Calculated properties

[DFT-PBEsol] CoSi (space group P213), randomly placed interstitial N atoms, 12.0 per 100 lattice sites (remark: not fully relaxed): shortest N–N distance = 2.48 angstrom, smallest separation between any nitrogen atom and its nearest cobalt neighbour = 1.79 angstrom, smallest separation between any nitrogen atom and its nearest silicon neighbour = 1.70 angstrom, shortest Co–Co distance = 2.41 angstrom, smallest separation between any cobalt atom and its nearest silicon neighbour = 2.11 angstrom, shortest Si–Si distance = 2.45 angstrom
[DFT-PBEsol] Ta2N (space group P-3m1), randomly placed N vacancies, 12.1 per 100 lattice sites, or 36% of the N sites (remark: a cell changed shape, which a film might not allow): shortest N–N distance = 2.91 angstrom, smallest separation between any nitrogen atom and its nearest tantalum neighbour = 2.04 angstrom, shortest Ta–Ta distance = 2.68 angstrom